Computed values

## CCo₂Zn (space group R-3m)
DFT (r2SCAN) results
resistivity × MFP, worst axis: 38.4 ×10⁻¹⁶ Ω m²

## Cs2PbI4 (space group C2/m)
r2SCAN+rVV10 results
formation energy from the elements: -1.35 eV atom⁻¹

## GeMg₃N₄Sr (space group Cm)
DFT (r2SCAN) results
effective electron mass in the b direction: 0.20 m0
m_e* at 20° from c: 0.29 m0
electron mass in a direction 20° away from the perpendicular to the b–c plane: 0.44 m0

## GdLaS₃ (space group Pnma)
DFT (r2SCAN) results
spacing between the uppermost valence band and the next one of like spin: 0.00 eV

## AsMnO₆Sr (space group P312)
r2SCAN+U results
interband part of Im ε(ω) at a photon energy of 0.5 eV: 12
interband part of Im ε(ω) at a photon energy of 0.75 eV: 10
interband part of Im ε(ω) at a photon energy of 1 eV: 6.5
interband part of Im ε(ω) at a photon energy of 1.25 eV: 4.1
interband part of Im ε(ω) at a photon energy of 1.5 eV: 0.95
interband part of Im ε(ω) at a photon energy of 2 eV: 0.24

## Mn₂NbV (space group Pmma)
DFT (r2SCAN) results
magnitude of C_Q(V): 0.503 MHz
frequency of the uppermost V NQR line: 0.108 MHz

## Pt2Au7 (space group P-62m)
DFT (r2SCAN) results
N_5d(E_F) of Pt in states/(eV·Pt atom): 0.55
N_5d(E_F) of Au in states/(eV·Au atom): 0.11

## In₃N₃Ta₂Ti₄ (space group C2/c)
DFT (r2SCAN) results
Ti 3d PDOS per atom integrated over occupied states: 2.8
normalized first moment of the occupied Ti 3d projected density of states about E_F: -2.60 eV
Ta 5d PDOS per atom integrated over occupied states: 3.7
normalized first moment of the occupied Ta 5d projected density of states about E_F: -3.29 eV
In 5s PDOS per atom integrated over occupied states: 1.1
normalized first moment of the occupied In 5s projected density of states about E_F: -6.29 eV

## C5H11NO2 (space group P21/c)
r2SCAN+rVV10 results
formation energy from the elements: -0.41 eV atom⁻¹

## BiPdTe (space group P2₁3)
r2SCAN+rVV10 results
volume-normalised absorption cross-section of a small spherical particle in water over 400–700 nm: 12 μm²/μm³
volume-normalised absorption cross-section of a small spherical particle in water over 700–1350 nm: 4.6 μm²/μm³

## AuTiV₂ (space group Ama2)
DFT (r2SCAN) results
mean atoms-in-molecules (AIM) basin volume for Ti: 10.8 Å3
mean atoms-in-molecules (AIM) basin volume for V: 12.8 Å3
mean atoms-in-molecules (AIM) basin volume for Au: 24.4 Å3

## HgI₂O₂Ra₂ (space group C2/m)
r2SCAN+rVV10 results
E(VB) − E(VB−1): 0.00 eV